First-principles data

[N12] Ag1 In4(001) slab (space group I4/m), film 7.3 angstroms in thickness (remark: doubtful: the cell's symmetry or starting geometry may have kept it from a lower structure): surface energy = 0.38 J/m2
[HISS] CoAg3Zn4 (space group P4/mmm), (110) surface, 10.1 Å film (remark: doubtful: it includes the strain energy of another functional's geometry): surface energy = 1.26 J/m2
[SevenNet-l3i5 (machine-learned potential)] Hf2 N4 Zr3(10-10) slab (space group P-3m1), film 8.3 angstroms in thickness: surface energy = 1.93 J/m2
[DFT-LDA] Be1 Na1 P1(11-20) slab (space group P-6m2), film 3.7 angstroms in thickness (remark: doubtful: it includes the strain energy of another functional's geometry): surface energy = 0.99 J/m2
[r2SCAN+rVV10] O3 V1 Zn1(010) slab (space group Cmcm), film 20.3 angstroms in thickness (remark: doubtful: it includes the strain energy of another functional's geometry): surface energy = 0.90 J/m2
[DFT-LDA] Al1 Ta2(101) slab (space group I4/mcm), film 17.8 angstroms in thickness (remark: doubtful: it includes the strain energy of another functional's geometry): surface energy = 2.60 J/m2
[HSE] Ta2WMoC4 (space group P3m1), (11-20) surface, 5.9 Å film (remark: doubtful: it includes the strain energy of another functional's geometry): surface energy = 3.30 J/m2
[HSE] Au2 Ba1 Ge1 Te4(010) slab (space group I222), film 11.9 angstroms in thickness: surface energy = 0.10 J/m2
[GGA-PBEsol] Pt1 Zn3(100) slab (space group I4/mmm), film 9.5 angstroms in thickness: surface energy = 1.41 J/m2
[r²SCAN] Rh2Pt3 (space group I4/mmm), (101) surface, 8.1 Å film: surface energy = 2.26 J/m2
[rMS-RPBEl] In1 Nb1 Zr2(110) slab (space group P4/mmm), film 12.4 angstroms in thickness (remark: doubtful: it includes the strain energy of another functional's geometry): surface energy = 1.63 J/m2
[r2SCAN+SOC] F3 In1 Tl1(100) slab (space group I4/mmm), film 6.5 angstroms in thickness: surface energy = 0.35 J/m2
[SG4] Rb2Au2SeTe (space group Amm2), (010) surface, 10.5 Å film (remark: doubtful: it includes the strain energy of another functional's geometry): surface energy = 0.13 J/m2
[PBEsol+SOC] Co4 Ge6 Mn1(001) slab (space group I-42m), film 4.3 angstroms in thickness: surface energy = 1.73 J/m2
[GGA-PBEsol] Ni3 Ru1 Y4(110) slab (space group P4/mmm), film 4.7 angstroms in thickness: surface energy = 1.21 J/m2
[vdW-DF3-opt1] La6 Pt1 Zn5(100) slab (space group Cmmm), film 7.8 angstroms in thickness (remark: doubtful: it includes the strain energy of another functional's geometry): surface energy = 0.96 J/m2